{"formula": "perovskite thallium manganese fluoride", "xc": "r2SCAN+U", "maximum phonon frequency [cm-1]": 479, "highest LO phonon frequency at Γ [cm-1]": 439, "first moment of the normalized phonon density of states [cm-1]": 177, "equivalent Debye temperature for the first phonon frequency moment [K]": 339, "maximum phonon gap [cm-1]": 16, "zero-point energy correction [meV/atom]": 32.9}
{"formula": "Y2Ru2Al", "sg": "Immm", "xc": "r²SCAN", "maximum phonon frequency [cm-1]": 322, "first moment of the normalized phonon density of states [cm-1]": 150, "equivalent Debye temperature for the first phonon frequency moment [K]": 287, "maximum phonon gap [cm-1]": 45, "zero-point energy correction [meV/atom]": 27.8, "specific heat at constant volume at 298 K [J g⁻¹ K⁻¹]": 0.291}
{"formula": "SrSnSe3", "sg": "Pnma", "xc": "r2SCAN+rVV10", "maximum phonon frequency [cm-1]": 231, "highest LO phonon frequency at Γ [cm-1]": 231, "first moment of the normalized phonon density of states [cm-1]": 125, "equivalent Debye temperature for the first phonon frequency moment [K]": 240, "maximum phonon gap [cm-1]": 0, "zero-point energy correction [meV/atom]": 23.2}
{"formula": "AgNi(SO4)2", "sg": "C2/m", "xc": "r2SCAN+U", "remark": "has imaginary modes; may be too low, without LO-TO splitting", "maximum phonon frequency [cm-1]": 1218}
{"formula": "Ca7SnN6", "sg": "Ibam", "xc": "r²SCAN", "maximum phonon frequency [cm-1]": 694, "first moment of the normalized phonon density of states [cm-1]": 284, "equivalent Debye temperature for the first phonon frequency moment [K]": 544, "maximum phonon gap [cm-1]": 99, "zero-point energy correction [meV/atom]": 52.8, "specific heat at constant volume at 298 K [J g⁻¹ K⁻¹]": 0.606}
{"formula": "HoWB4", "sg": "Pbam", "xc": "r²SCAN", "maximum phonon frequency [cm-1]": 900, "first moment of the normalized phonon density of states [cm-1]": 467, "equivalent Debye temperature for the first phonon frequency moment [K]": 895, "maximum phonon gap [cm-1]": 98, "zero-point energy correction [meV/atom]": 86.8, "specific heat at constant volume at 298 K [J g⁻¹ K⁻¹]": 0.250}
{"formula": "B2 LaHg", "xc": "r²SCAN", "maximum phonon frequency [cm-1]": 109, "first moment of the normalized phonon density of states [cm-1]": 63, "equivalent Debye temperature for the first phonon frequency moment [K]": 121, "maximum phonon gap [cm-1]": 0, "zero-point energy correction [meV/atom]": 11.7, "specific heat at constant volume at 298 K [J g⁻¹ K⁻¹]": 0.146}